Calculated properties

Task: estimate the SevenNet-0 (machine-learned potential) result for Cs6P2Se5S in Cm.
Answer: highest zone-center phonon frequency of the computed cell 454.0 cm^-1 and alloy formation enthalpy from the R3m parent compounds Cs₃PS₃ and Cs₃PSe₃ -0.467 meV per atom

Task: estimate the PET-OMAD-S (machine-learned potential) result for Au4ZnHgGe2S8 in Pm.
Answer: highest zone-center phonon frequency of the computed cell 370.1 cm^-1

Q: What does GFN1-xTB (tight binding) give for Nb₁₆CuPt in Cmmm?
A: The highest zone-center phonon frequency of the computed cell is 166.0 cm^-1 and the alloy formation enthalpy from the Fmmm parent compounds Nb₈Pt and Nb₈Cu is -0.741 meV per atom.

Q: What does rigid-ion Morse (force field) give for BaCa₂MgSn₂O₈ in P3̄?
A: The highest zone-center phonon frequency of the computed cell is 810.1 cm^-1.